Computed values

amorphous multicomponent oxide with In, Ga and Zn cations in a mole ratio of 2:1:3, O atom (bonded to 2 In and 2 Zn; 2.93 Å from the defect) at an O vacancy (charge 0; the missing O was bonded to 1 In, 1 Ga and 2 Zn; nearest metals Ga at 1.7 Å, In at 1.9 Å, Zn at 2.0 Å, Zn at 2.6 Å and Ga at 2.8 Å) by LAK on r2SCAN geometries (remark: such values missed their lab check; a learned potential made the glass; it may ionize in a larger cell; the sign means little, as η is near 1) → NQCC C_Q for ¹⁷O -3.02 MHz